- RbGaH4 in F-43m, #216: r²SCAN+D3(BJ)-ATM (remark: without LO-TO splitting) highest-frequency Γ mode without LO–TO splitting 1875 cm⁻¹
- ordered In0.2Al0.8Sb0.8As0.2 in R3m, #160: PET-OMat-S (machine-learned potential) C44 22.81 GPa, Voigt-Reuss-Hill Poisson ratio ν_VRH 0.275, Vickers hardness H_V from an empirical formula 3.838 GPa, v_L (polycrystal) 4.343 km/s, transverse elastic wave velocity in the polycrystal 2.419 km/s, elastic Debye temperature θ_D 258.1 K
- TlAl3P4 in P3m1, #156: LDA mean atomic volume 21.5 Å³ per atom
- BaTiIrIn in F-43m, #216: r²SCAN mean atomic volume 21.4 Å³ per atom
- Ta4Nb4NiPd3 in I4mm, #107, pressure: 3 GPa: r²SCAN (remark: without LO-TO splitting) highest-frequency Γ mode without LO–TO splitting 259 cm⁻¹
- GeZr2S3Se3 in P3m1, #156: r²SCAN+rVV10 (remark: without LO-TO splitting) highest-frequency Γ mode without LO–TO splitting 343 cm⁻¹
- Sr2SCl2 in P-3m1, #164: optB88-vdW (remark: doubtful: it relaxed to a cell whose proportions differ from the given one's by over 8%) incompressibility 35 GPa
- Ti4TaRu3Al2 in P4mm: MACE-MPA-0 (machine-learned potential) (remark: without LO-TO splitting) highest-frequency Γ mode without LO–TO splitting 317 cm⁻¹